Computed values

According to PBEsol on r2SCAN+rVV10 geometries, an MFM capacitor at V = 0 (film: Pca21 Hf0.5Zr0.5O2 (001), both electrodes: W (110)) (8 cation planes thick, ordered alloy, bcc W strained to fit the film, abrupt single-domain model, polarization counted from cubic fluorite, with 1/2 O added and 1/2 H added for each outermost cation at its top interface, at the bottom electrode) (remark: the same calculation in r2SCAN+rVV10 missed its lab check; includes any change in the interface's bonding) has a ΔφBn on switching P from pointing toward the electrode to pointing away from it of -0.30 eV.
According to r2SCAN meta-GGA, polar orthorhombic HfO2 (space group 29) with cation-site Gd at 6.25% and compensating O vacancies on 1.56% of the O sublattice (single-domain (001) epitaxial film at -1% in-plane biaxial strain, single Hf30Gd2O63 SQS, 1 ∥ long axis, 3 ∥ polarization defined relative to the fluorite phase) (remark: not checked against measurements) has an effective thin-film piezoelectric coefficient d33,f (substrate-clamped, along the surface normal) of -2.51 pm/V.
According to PBEsol on HSE06 geometries, H_{i}-V_{N} in sinoite (disilicon dinitride oxide) (charge state -1, total spin 1/2, approximate point group C1) (remark: this charge is never the stable one) has a net unpaired spin on all hydrogen atoms combined of 0.12 electrons, a net unpaired spin on all nitrogen atoms combined of 0.20 electrons, a net unpaired spin on all oxygen atoms combined of 0.06 electrons and a net unpaired spin on all silicon atoms combined of 0.61 electrons.
According to r2SCAN+rVV10, SiH3(NiPr2) adsorbed on bare monoclinic HfO2(-111) (coverage 0.76 per nm², intact) (remark: not checked against measurements; at best metastable, as a reacted form is lower in r2SCAN+rVV10) has an adsorption energy E_ads (negative = exothermic) of -1.37 eV.
According to ωB97M-V/SMD//B3LYP-D4, the second intermediate in the aqueous cleavage of the Si-As bond of Si(OH)3-AsH2 (a cluster model of arsenic-doped silicon) by HF2⁻ (3 further explicit waters, etchant at 1 mol/L, associative path; at this point: with the bond broken and a new group on the center) has a charge of the central Si in Knizia's intrinsic atomic orbital scheme of 1.99 e, an IAO partial charge of the leaving arsenic atom of -0.60 e and a Si–F Wiberg index for the newly created bond of 0.61.
According to r2SCAN ΔSCF on r2SCAN+rVV10 geometries, AlN(10-10), with one F on each top Al and one H on each top N (remark: its lab check passed, but had no case like this; its calibration, in a metal, may not carry over) has a BE(Al 2p3/2) relative to E_vac for interior atoms ~6 Å beneath the surface (single-line experimental calibration) of 80.05 eV.
According to rev-vdW-DF2//r2SCAN+rVV10, the reaction [C6H6N]* + MoOCl4 → Cl* + [C6H6N]MoOCl3 at a full inhibitor layer of aniline (bound by aniline → C6H6N* + ½ H2; 4.5 per nm²) on clean TiN(100) (simulation cell cross-section 1.78 nm²) (remark: not checked against measurements; an unconfirmed saddle; other bonds change too) has a transition-state energy referenced to the reactants at infinite separation of 0.04 eV.
At the DFT-LDA level, orthorhombic Pca2_1 Hf0.5Zr0.5O2 with Al and Ga on 3.12% and 3.12% of the cation sites and compensating V_O on 1.56% of the O sites (fully relaxed, single Hf15Zr15AlGaO63 SQS) (remark: not checked against measurements) shows a B_VRH of 214 GPa and a GH of 91 GPa.
According to optB86b-vdW, a bilayer of WSSe (S-W-Se from the bottom) sliding from AbA BcB to AbA CaC stacking (site letters run upward through the stack, cations lowercase and anions uppercase) (remark: not checked against measurements) has a cell parameter a (kept at the isolated-layer value) of 3.232 Å, a change in the electrostatic potential offset (upper vacuum plateau minus lower) of 111.1 mV and a magnitude of ΔP_2D/2 on switching (out-of-plane dipole per unit area) of 0.492 pC/m.
At the r2SCAN meta-GGA level, Al-for-Mo substitution at the CSL interface of tetragonal MoSi2(110) and TiN(111) (Ti-terminated) (substituting on the most open Mo site, one solute atom per 0.71 nm², matched at 4:9 surface cells, rotated by 0.1°, TiN strained by 0.9% and 0.6%) (remark: not checked against measurements; an idealized interface, with no sites tried inside the TiN) shows a segregation energy relative to a substitutional site in bulk MoSi2 (negative = favorable segregation) of -2.45 eV.
At the optB88-vdW//rev-vdW-DF2 level, the reaction Al(CH3CH(CH2)CH3)2Cl* → Al(CH3CH(CH2)CH3)Cl* + CH3CH(CH2)CH3* on Al-terminated Al3Ta(110) (remark: the same calculation in rev-vdW-DF2 missed its lab check; the top lies below the separated reactants or products) shows a transition-state energy relative to the gas-phase reactant of -1.66 eV.
At the r2SCAN+rVV10 level, HCOOH adsorbed on bare anatase TiO2(101) (coverage 0.86 per nm², intact) shows a deformation energy of the surface of 0.36 eV, a molecular deformation energy on adsorption of 0.20 eV, an interaction energy (E_int) of the distorted fragments, adsorbate and surface of -1.83 eV, an Ec^nl contribution to E_ads of -0.20 eV, an adsorption-induced change in zero-point energy of 0.03 eV and a largest harmonic wavenumber of the adsorbed species of 3065 cm^-1.
At the r2SCAN+rVV10 level, one Sn atom on free-standing pristine monolayer 1T-SnS2 (remark: this method missed its lab check; may not be converged) shows a binding strength at the deepest site, measured from the isolated atom (positive if bound) of 2.35 eV and an energy relative to bulk Sn at its deepest site of 1.04 eV.
According to a collision-limit estimate on r2SCAN-D4//PBE0-D3(BJ) with Lindemann falloff, the gas-phase reaction BH2Br → BH2 + Br (remark: not checked against measurements) has a common logarithm of an upper bound to k in s⁻¹ at 300 °C, N2 bath gas at 100 Pa of -27.8.
At the r2SCAN+rVV10 level, a vacancy of Mo beside an adatom of H in free-standing monolayer 2H-MoS2 shows a stable charge state at midgap Fermi level of 0.00 e.
At the r2SCAN meta-GGA level, Hf0.5Zr0.5O2:Ti (Pca2₁, Ti on 6.25% of cation sites) (Hf15Zr15Ti2O64 SQS (one configuration), (111) film strained biaxially by 0%, collective polarization reversal with role reversal of polar and spacer layers) (remark: the same calculation in r2SCAN+rVV10 missed its lab check; another path to the same state is lower; real films switch at far lower fields) shows an intrinsic switching field from the maximum slope of the energy path, forward of 8.7 MV/cm and a backward-switching intrinsic Ec, from the steepest gradient of the energy–polarization path of 8.7 MV/cm.
According to r2SCAN meta-GGA, the Σ13 (510)[001] symmetric tilt grain boundary in fcc Ir has a nearest-neighbor Ir-Ir distance (shortest) of 2.33 Å.
At the r2SCAN + Landauer transport level, Ag-decorated Σ5 (210)[001] symmetric tilt GB in face-centred cubic Cu (substitutional at Cu site, 1.17 solute atoms/nm²) (remark: this method missed its lab check on pure metals' clean boundaries) shows a solute contribution to the specific grain boundary resistance of 0.014 fΩ m², an ASR (area-specific resistance) of 0.156 fΩ m², a mean electron reflectance of 15.3 % and a Landauer conductance divided by cross-sectional area of 0.9797 ×10¹⁵ S/m².
According to r2SCAN meta-GGA, Sb on Cu's site in theta-CuAl2 (I4/mcm) (remark: not checked against measurements) has a trace of the relaxation volume tensor of 21.7 Å3, a biaxial strain coefficient of the formation energy, (001) plane, tensile strain positive of -105 meV/% and a strain derivative of the defect formation energy under uniaxial tension along [100] of -33 meV/%.
According to r2SCAN+rVV10, the reaction acetone → C3H5O* + H* (by C-H scission) on bare Mo(110) (1.12 nm² cell) has a Bader charge of the reacting C atom at the transition state of -0.15 e and a Bader charge of the reacting H atom at the transition state of -0.22 e.
According to r2SCAN+rVV10, layered hexagonal (held flat) Al0.75Sc0.25N with Ga on 16.7% of the cation sites (clamped to the wurtzite phase's (0001) plane at 0% biaxial strain, one quasi-random Al28Sc12Ga8N48 cell) has an effective coordination of Al atoms of 3.4, a mean bond length around Al of 1.840 Å, an effective coordination of Ga atoms of 3.3, a mean bond length around Ga of 1.865 Å, an effective coordination of Sc atoms of 4.3 and a mean bond length around Sc of 2.037 Å.
According to ωB97M-V//ωB97X-D3(BJ), the gas-phase dissociation SbH2(NEtMe)⁺ → SbH2 + NEtMe⁺ (rearranged) (remark: not checked against measurements; the ion is at best metastable) has a fragmentation energy at 0 K of -0.32 eV.
According to r2SCAN+rVV10, Si(Hf) substitutional point defect at the 180° domain wall with (110) wall plane in FE orthorhombic Pca2_1 Hf0.5Zr0.5O2 (with the tetragonal pattern reversed and the polar layers in register, cations ordered in planes that alternate along c, charge 0, defect at (0, 0, 0) of the non-polar parent's cell, one defect per 74 Å² of wall, wall moving with oxygen crossing the cation plane) (remark: not checked against measurements; depends on the cell's width) has a highest overall energy barrier for domain-wall motion past the defect in the easier direction of 0.813 eV, an overall energy barrier for the domain wall to pass the defect, harder direction of 1.010 eV and an activation energy for motion of an equal area of pristine domain wall of 0.245 eV.
According to r2SCAN + spin-orbit coupling + Boltzmann transport with a constant mean free path, LaAuBi2 (P4/nmm) (r2SCAN structure) (remark: the same calculation in r2SCAN missed its lab check; without dispersion, so weakly bound layers or chains may lie too far apart; may not be converged; so anisotropic that a polycrystal's value can lie far from the mean) has a Hall carrier density at 295 K from the absolute value of the average Hall coefficient of 0.393 ×10²² cm⁻³ and a μ_Hall/ℓ (T = 295 K, MFP ℓ in nm) of 4.62 cm² V⁻¹ s⁻¹.
According to HSE06 hybrid DFT, Fe interstitial inside the layer of free-standing monolayer 2H-MoTe2 has a stable charge state at midgap Fermi level of 0.00 e, a maximum stable defect charge q_max of 1 e and a lowest accessible stable charge state q of -1 e.
At the LDA on r2SCAN+rVV10 geometries level, a shorted capacitor of polar (Pca21) Hf0.5Zr0.5O2 (001) between Mo(110) electrodes (8 cation planes thick, ordered alloy, bcc Mo strained to fit the film, abrupt single-domain model, polarization counted from cubic fluorite, with Al in place of all the outermost cations and 1/2 O removed for each outermost cation at its top interface) (remark: not checked against measurements) shows a change in mean electron barrier of both interfaces on polarization reversal (Pup − P_down) of -0.76 eV and an energy of the up-polarized state relative to the down-polarized state of -0.42 J/m^2.
According to r2SCAN+rVV10, the reaction Si-O + H2O → Si-OH + H-O of one molecule with one Si-O bond in porous low-k organosilicate glass (SiCOH) with two methyl groups per three Si atoms (simulated as Si27C18O45H54) (one 1.61 Å bond screened for a low transition-state energy, first shell of attacked Si: 4 O, of leaving O: 2 Si at 133° from the bond, before the molecule is introduced) (remark: the glass is a bond-switching model) has a QTAIM charge of the attacked Si center of 3.26 e and a QTAIM charge of the leaving O atom of -1.63 e.
At the r2SCAN meta-GGA level, a Ga atom (bonded to 5 O; 3.67 Å from the defect) at interstitial H (charge -1; as a hydroxyl; nearest metals Ga at 2.4 Å, Ga at 2.5 Å, Ga at 2.9 Å, In at 3.1 Å and Ga at 3.3 Å) in In-Ga-Zn oxide (amorphous, 1:4:1 metal atomic ratio) (remark: such values missed their lab check; a learned potential made the glass; metals trap two of the electrons, and in HSE06 such forms are almost never as stable as charge +1) shows a ⁷¹Ga quadrupole coupling constant (C_Q) of 14.6 MHz and a quadrupole asymmetry parameter η of 0.27.
According to HSE06 on r2SCAN+rVV10 geometries, tetragonal (P42/nmc) HfO2 doped with 3.12 at.% C (cation basis) (fully relaxed, single Hf31CO64 SQS) (remark: not checked against measurements; the tetragonal cell is distorted, and is tetragonal only on average) has a highest occupied level relative to that of the polar Pca2_1 phase, aligned at the anions of -0.20 eV and a ΔEC relative to the polar Pca21 phase (aligned at the anions) of 0.36 eV.
According to LAK on r2SCAN geometries, an In atom (bonded to 6 O; 3.36 Å from the defect) at interstitial H (charge +1; as a hydroxyl; nearest metals Zn at 2.5 Å, Zn at 2.5 Å, Zn at 2.6 Å, Zn at 2.6 Å and Zn at 2.6 Å) in amorphous ternary oxide containing indium and zinc in a mole ratio of 1 to 3 (remark: such values missed their lab check, which had only other elements; a learned potential made the glass; includes a lasting rearrangement of the glass) has a ¹¹⁵In quadrupolar coupling constant C_Q of -178 MHz.
According to rev-vdW-DF2//r2SCAN+rVV10, the reaction [CH3S]* + Ru(tmm)(CO)3 → [CH3S]Ru(tmm)(CO)2* + CO (Ru(tmm)(CO)3 = tricarbonyl(trimethylenemethane)ruthenium) at a full inhibitor layer of methanethiol (bound by MeSH → CH3S* + ½ H2; 6.3 per nm²), less one molecule per cell, on clean Ru(0001) (simulation cell cross-section 1.57 nm²) (remark: not checked against measurements; a spectator ligand has slipped on or left its metal) has a reaction energy before product desorption, relative to the separated reactants of -0.29 eV.
At the PBE0-D3(BJ)//ωB97X-D3(BJ) level, gaseous PtBr (name: platinum monobromide) (remark: not checked against measurements) shows an adiabatic ionization potential of 9.24 eV.